| Formula | Case | Method | Remark | Result |
|---|---|---|---|---|
| Ni(CH₂CHCH₂)₂* → Ni(CH₂CHCH₂)(CH₂CHCH)* + H* on Al/Ni-terminated NiAl(110) with 10.7 H per nm² already adsorbed | 0.94 nm² cell | harmonic transition-state theory on rev-vdW-DF2 | this method missed its lab check on clean surfaces' barriers; the layer rearranges into a higher form than its reference, and a lower one may exist; may be too fast, as any rise to the separated fragments isn't counted | 200 °C forward rate constant, log10(k/s⁻¹) 0.1; 300 °C forward rate constant, log10(k/s⁻¹) 2.3; 400 °C forward rate constant, log10(k/s⁻¹) 3.9; log10 of the unblocked reaction probability per gas-surface encounter at 300 °C (no blocking by the layer) -9.1 |
| H interstitial near the a-SiO₂/β-Ga₂O₃(2̄01) interface | 1.6 Å into the amorphous SiO2 from interface 2, bonded to 1 O at charge +1, bonded to 1 Ga at charge -1, Fermi level at the VBM of β-Ga2O3, against H2 molecules | HISS | one site in one model; the H stays a proton, with its electrons on the stack's own atoms; not checked against measurements | E^f (q = 0) 2.11 eV |
| oxygen vacancy near the a-La₂O₃/a-SiO₂ interface | 6.1 Å into the amorphous La2O3 from interface 1, at a site bonded to 4 La | TASK | one site in one model; a nearby site is lower; a lower state of another sort isn't counted; includes a wider rearrangement of the stack; not converged with the cell's size; a lower structure may be missing; the same calculation in HSE06 missed its lab check | effective Hubbard correlation energy U of the defect at charge +1 1.11 eV |
| amorphous-phase Si₄O₅N₂ | reaction Si-N + HCl → Si-Cl + H-N of one molecule with one Si-N bond, at one 1.73 Å bond picked as typical, with the attacked Si bonded to 2 O and 2 N, and the leaving N to 3 Si at angles of 123° and 125° to the bond | PBE0-D3(BJ) on r2SCAN+rVV10 geometries | a learned potential made the glass | calculated Γ-point band gap of the cell before the molecule is introduced 6.07 eV; calculated cell bandgap at the Γ point with the molecule adjacent, prior to reaction 6.18 eV |
| Ir(111) surface with a 1/4 ML (2×2) oxygen overlayer in fcc hollow sites | surface Ir atom (bonded to 9 Ir, and to Ti and I of the adsorbate; 1.2 Å below the adsorbate-free surface's top heavy atom; one of 2 alike) beside intact adsorbed TiI4, coverage 0.98 per nm² | PBEsol ΔSCF on r2SCAN+rVV10 geometries | its lab check passed, but had no case like this; at best metastable, as a reacted form is lower; a bond of the surface opens | binding energy of the Ir 4f7/2 photoemission line (zero at the Fermi level, calibrated using one measured line) 60.42 eV; Ir 4f7/2 binding energy shift relative to the substrate peak -0.39 eV |
| a-InGaZnO₄ cooled at a rate of 3 × 10¹² K/s | O atom (bonded to 1 In, 1 Ga and 1 Zn; 3.12 Å from the defect) at an O vacancy (charge +2; the missing O was bonded to 2 Ga and 2 Zn; nearest metals Ga at 2.1 Å, Zn at 2.2 Å, Zn at 2.3 Å, Ga at 2.4 Å and In at 3.4 Å) | LAK on r2SCAN geometries | such values missed their lab check; a learned potential made the glass | ¹⁷O quadrupolar coupling constant C_Q 4.61 MHz |
| clean copper (100) surface | ordered monolayer of the thiol C6HF5S (R-SH → RS* + ½ H2, R = pentafluorophenyl), 2.63 molecules per nm², 1 per cell | r2SCAN+rVV10 on rev-vdW-DF2 geometries | not checked against measurements | WF of the uncoated surface 4.66 eV |
| P42/nmc tetragonal ZrO₂ containing 6.25% tin on the metal sites | clamped to the polar phase's (111) plane at -2% biaxial strain, in its own lowest orientation, one quasi-random Zr30Sn2O64 cell | PBEsol | not checked against measurements; the tetragonal cell has distorted in this method | pseudocubic lattice parameter, shortest axis 5.141 angstrom; middle pseudocubic lattice parameter 5.147 angstrom; longest cell edge in the pseudocubic setting 5.247 angstrom |
| H adatom on Si-terminated Mo₃Si(110) at an Si precoverage of 8.9 nm⁻² | 1.35 nm² cell | r2SCAN+rVV10//rev-vdW-DF2 | the same calculation in rev-vdW-DF2 missed its lab check on clean surfaces | ΔE_form, H₂(g) reference -0.56 eV; change in adsorption energy relative to the clean surface (positive = weaker binding) -0.42 eV |
| polar Pca2₁ HfO₂ with cation-site fractions of 9.38% La and 9.38% V | stress-free, one quasi-random Hf26La3V3O64 cell | LDA | not checked against measurements; the polar phase is strongly distorted | a-axis lattice parameter 5.266 angstrom; b-axis length 4.997 angstrom; lattice parameter c 5.052 angstrom |
| amorphous In-Ga oxide (In:Ga = 1:1) | O atom (bonded to 3 In and 1 Ga; 3.95 Å from the defect) at an O vacancy holding one H (charge +1; as H on metal; the missing O was bonded to 2 In and 2 Ga; nearest metals Ga at 2.1 Å, In at 2.2 Å, Ga at 2.4 Å, In at 2.9 Å and In at 3.4 Å) | r2SCAN | such values missed their lab check; a learned potential made the glass; the structure isn't a minimum in HSE06 | ¹⁷O quadrupolar coupling constant C_Q -2.26 MHz; asymmetry parameter of the nuclear quadrupole interaction 0.56 |
| bare Rh(111) | band of the C-C stretch of CH bonded to two C and Ru (the higher in wavenumber of 2 such; 2 modes per cell) at the reacting site after the step RuCp2 → Ru(C5H5)* + C5H5*, 1.0 nm² cell | PBEsol | the product may have lower forms | d_avg of the bonds involved in the stretching mode 1.430 angstrom |
| bare Si(111), with adatoms and rest atoms (2×2) | surface Si atom (bonded to 4 Si; 1.9 Å below the adsorbate-free surface's top heavy atom; one of 2 alike) beside reacted InMe3 (split into CH3In (on Si) and 2 × CH3 (on Si)), coverage 0.65 per nm² | r2SCAN+rVV10 | the real surface's full reconstruction is left out; other products may be lower | smallest bonded Si–Si distance 2.35 angstrom; d_max(Si–Si) 2.40 angstrom |
| near-interface Ga vacancy, SiO₂ on the polar faces of GaN | 0.6 Å into the GaN from interface 1, the Ga face, (0001), of GaN against SiO2, at a site bonded to 3 N + 1 O, Fermi level at the VBM of GaN, against α-Ga | r2SCAN | one site in one model; includes a wider rearrangement of the stack; the carrier is trapped on other atoms nearby; not checked against measurements | E^f (q = +2) 3.64 eV; E^f (q = 0) 7.17 eV |
| amorphous oxide with a metal composition of In:Ga:Zn = 5:1:6 | O atom (bonded to 1 In, 1 Ga and 1 Zn; 3.06 Å from the defect) at interstitial H (charge -1; as a hydroxyl; nearest metals Zn at 2.6 Å, In at 2.7 Å, Ga at 2.8 Å, Zn at 2.8 Å and In at 2.8 Å) | r2SCAN | such values missed their lab check; a learned potential made the glass; it may ionize in a larger cell; metals trap two of the electrons, and in HSE06 such forms are almost never as stable as charge +1 | ¹⁷O quadrupolar coupling constant C_Q 4.24 MHz; asymmetry parameter of the nuclear quadrupole interaction 0.64 |
| initially adsorbate-free W(110) slab with F added at an areal density of 7.1 nm⁻² | recoil ejection of WF from the surface, kick along the outward normal to the group WF as a whole with ligands that it shared with its neighbours, which has 10 W-W, 1 W-F and 1 F-W bonds to the surface and whose W lies 1.55 Å below the highest atom, 0.85 nm² cell at 0 K | r2SCAN | - | mean length of its W-W bonds to the surface before the kick 2.92 angstrom; interatomic distance in the W–F bond to the surface before momentum transfer 2.35 angstrom; interatomic distance in the F–W bond to the surface before momentum transfer 2.09 angstrom; d(W-F) within the group, prior to the kick 2.14 angstrom; group Bader charge q_Bader before recoil -0.32 e; pre-recoil Bader charge Q_B of the W that receives the kick 0.36 e |
| OH-terminated amorphous SiO₂ (4.1 OH nm⁻²) | band of the antisymmetric C-H stretch of CH3 bonded to C (2 modes per cell) at the reacting site before the step O-H* + O-Ru(EtCp)* → (O)2Ru* + EtCpH (earlier: Ru(EtCp)(dmpd) binds at O-H and loses dmpd as Hdmpd; dmpd = 2,4-dimethylpentadienyl), 1.5 nm² cell | PBEsol | such values missed their lab check in r2SCAN+rVV10; one small patch, and a learned potential made the glass | intensity-weighted mean harmonic frequency 3031 cm-1 |
| amorphous Ga2O3 | O atom (bonded to 3 Ga; 2.90 Å from the defect) at an O vacancy (charge 0; the missing O was bonded to 3 Ga; nearest metals Ga at 1.4 Å, Ga at 1.7 Å, Ga at 2.5 Å, Ga at 3.3 Å and Ga at 3.4 Å) | HSE06 on r2SCAN geometries | such values missed their lab check; a learned potential made the glass | ¹⁷O quadrupolar coupling constant C_Q 5.69 MHz |
| single Co adatom on the Al(111) surface whose outermost layer is one-quarter Pt | - | PBEsol | the same calculation in r2SCAN+rVV10 missed its lab check on metal adatoms; a lower site may have been missed; the adatom is metastable, as it's lower once it enters or rearranges the surface; functionals disagree on its spin; the added element's arrangement is assumed | ΔE_ads from the free atom (negative = exothermic) -4.286 eV |
| hydroxylated hexagonal La2O3(0001), with 10.0 OH per nm² | O atom (bonded to C, and to La of the surface; accepting an H bond from O) of intact adsorbed HCOOH, coverage 0.83 per nm² | r2SCAN ΔSCF on r2SCAN+rVV10 geometries | its lab check passed, but had no case like this; one of several forms of this termination; the surface is metastable, as it has a lower form; the substrate's O line converged slowly; at best metastable, as a reacted form is lower; a bond of the surface opens | O 1s initial-state shift vs. the substrate line 0.85 eV |
| bare (110) surface of GaAs | etch step *AsH + HBr(g) → Br (on 1 Ga) + *AsH-H (HBr splitting its H-Br bond; once the site has reacted with 1 HBr), 1.35 nm² cell | rev-vdW-DF2//r2SCAN+rVV10 | not checked against measurements | product energy relative to the separated reactants -0.53 eV |
| the reaction Ru(tmm)(CO)3* → Ru(CH2C(CH)CH2)(CO)3* + H* on Ru(10-15) precovered with 8.9 NH per nm² | 1.69 nm² cell, tmm: trimethylenemethane | harmonic transition-state theory on RPBE//rev-vdW-DF2 | may be too fast, as any rise to the separated fragments isn't counted | log10 of the unblocked reaction probability per gas-surface encounter at 300 °C (no blocking by the layer) -27.8 |
| the gas-phase protolysis Ti(CH3)Cl3 + HCOOH → Ti(HCOO)(CH3)Cl2 + HCl | - | collision-limit rate theory on ωB97M-V//ωB97X-D3(BJ) | this method missed its lab check on rates; no saddle was found, and the real rate may be far lower; a second search found a slower path, over a saddle | base-10 logarithm of an upper bound on the probability of reaction per collision (100 °C, high-pressure limit) -2.7; base-10 logarithm of an upper bound on the probability of reaction per collision (200 °C, high-pressure limit) -2.3; base-10 logarithm of an upper bound on the probability of reaction per collision (300 °C, high-pressure limit) -2.1; base-10 logarithm of an upper bound on the probability of reaction per collision (400 °C, high-pressure limit) -1.9 |
| (101̄4) facet of MnCl₂ | reaction Mn(CNCH3)* + 2 Cl* → Mn vacancy + MnCl2(CNCH3)(g) at a top Mn atom (originally bonded to 5 Cl), 1.58 nm² cell | ωB97M-V//r2SCAN+rVV10 | not checked against measurements | ΔE_des of the etch product 3.01 eV |